| Compound | Symmetry | Case | Functional | Atomic volume [Å³/atom] |
|---|---|---|---|---|
| Sn2NiCuAg4 | Pm, no. 6 | -2.4% biaxial strain in the (001) plane | MACE-MPA-0 (machine-learned potential) | 17.4 |
| AlIn7N8 | Pm, no. 6 | -0.5% biaxial strain in the (001) plane | PBE | 15.2 |